{"compound": "ordered NbWS3Te0.5Se0.5", "space_group": "Pm", "method": "vdW-DF-cx", "alloy formation enthalpy from the Pmm2 parent compounds NbWS3Te and NbWS3Se [meV atom⁻¹]": 1.443}
{"compound": "Pu2C3-type lanthanum sesquicarbide", "system": "neutral Va_{La} defect, 40-atom cell, La-rich", "method": "PBE+D3(BJ)", "remark": "doubtful: it includes the strain energy of another functional's geometry", "defect formation enthalpy ΔH_f [eV]": 2.59}
{"compound": "tantalum tungsten molybdenum silicide (TaWMo2Si8)", "space_group": "Pmmm", "system": "In_{Si} defect (next to 4 Mo, 5 Si and 1 Ta), 6.25% In", "method": "r²SCAN", "density of states within about 0.4 eV of the Fermi energy [states/eV per atom]": 0.238}
{"compound": "hafnium zirconium nitride (HfZr2N3)", "space_group": "P-3m1", "method": "DFT-LDA", "remark": "doubtful: it includes the strain energy of another functional's geometry", "E_form [eV atom⁻¹]": -2.18}